DFT results

| Crystal | Space group | Case | Functional | Remark | Result |
|---|---|---|---|---|---|
| orthorhombic CaInCrS4 | Imma | - | HSE06 hybrid DFT | - | calculated band gap 2.6 eV |
| tetragonal BaGaAlS4 | P4/nbm | - | r2SCAN+rVV10 | - | bulk modulus 37 GPa |
| tetragonal Sr5Bi2O2 | P4/mmm | - | r2SCAN meta-GGA | - | shear modulus 27 GPa; Young's modulus (Y) 67 GPa |
| tetragonal Sc2Ir5ZnB2 | P4/mbm | spin-restricted | r2SCAN meta-GGA | - | calculated band gap 0.0 eV |
| orthorhombic Cs2NiSb2 | Cmcm | - | r2SCAN meta-GGA | - | magnetic moment per atom 0.0 Bohr magnetons per atom |
| Ga5As3Te3 | Pmm2 | - | r2SCAN+rVV10 | - | magnetic moment per atom 0.0 Bohr magnetons per atom |
| Bi7CuSb24Se48 | Cm | - | r2SCAN+rVV10 | the magnetic order is undecided | magnetic moment per atom 0.0 Bohr magnetons per atom |
| orthorhombic Sr2PdAl2 | Immm | (110) facet | r2SCAN meta-GGA | - | work function φ 2.3 eV |